Calculated properties

DD-PBE0 on HSE06 geometries predicts that an indium–vacancy defect pair (In_{Zn}–V_{Zn}) in zinc monoxide (charge 0, spin 1/2, about C1 symmetry, nucleus: Zn with 4 O at 1.92 to 2.01 Å, 2.01 Å from the atom with the most spin) has a quadrupole coupling eQVzz/h of ⁶⁷Zn of 17.0 MHz and a net spin on the atom (in its Voronoi cell) of 0.008 electrons. DFT-HSE06 predicts that zinc in an interstitial position in elemental silicon (charge +1, spin 1/2, about Td symmetry, nucleus: Zn with 10 Si at 2.47 to 2.77 Å, part of the defect and with the most spin) (remark: probably depends on the cell's size) has a quadrupole coupling eQVzz/h of ⁶⁷Zn of 0.00 MHz, a net spin on the atom (in its Voronoi cell) of 0.196 electrons, a net s spin on the atom (in its PAW sphere) of 0.158 electrons, a net p spin on the atom (in its PAW sphere) of 0.008 electrons and a net d spin on the atom (in its PAW sphere) of -0.004 electrons. DFT-HSE06 gives Si on Ga's site next to a vacancy of Ga in InGaZnO4 (P2/m) (Ga and Zn ordered in rows, charge -1, spin 1/2, about C1 symmetry, nucleus: Zn with 4 O at 1.91 to 2.01 Å, 2.27 Å from the atom with the most spin) (remark: this charge is never the stable one) a quadrupole coupling eQVzz/h of ⁶⁷Zn of -15.0 MHz, a field-gradient asymmetry η of 0.59, a net spin on the atom (in its Voronoi cell) of 0.017 electrons, a net s spin on the atom (in its PAW sphere) of -0.007 electrons, a net p spin on the atom (in its PAW sphere) of -0.006 electrons and a net d spin on the atom (in its PAW sphere) of 0.030 electrons.